{"formula": "monoclinic Ba2N2Te", "sg": "No. 12", "xc": "r²SCAN+rVV10", "ΔE to next VB (same spin) [eV]": 0.06}
{"formula": "tetragonal ordered RbBr0.8Cl0.2", "sg": "No. 139", "xc": "r²SCAN+rVV10", "shortest Rb–Cl bond length [Å]": 3.30, "shortest Rb–Br bond length [Å]": 3.37}